First-principles data

Task: estimate the r2SCAN result for La₂ScGaO₆ (P2₁/c).
Answer: net magnetic moment μ 0.00 μB per atom

Task: estimate the the study of adsorption in BEEF-vdW (on RPBE's structures) result for the (111) facet of Rh₂As (Fm3̄m) (slab: large).
Answer: σ_BEEF-vdW(ΔE_ads(H)) 0.10 eV, σ_BEEF-vdW(ΔE_ads(S)) 0.16 eV and Bayesian error estimate (BEEF-vdW) for the difference in hydrogen and sulfur adsorption energies 0.11 eV

Q: What does HSE06 give for Zn₂GaSbN₄ (P3̄m1)?
A: The calculated minimum direct band gap is 1.20 eV.

Task: estimate the DD-r2SCANH with spin-orbit coupling result for Mg₂Zn₂Ta₂O₉ (P3̄c1).
Answer: calculated band gap 6.48 eV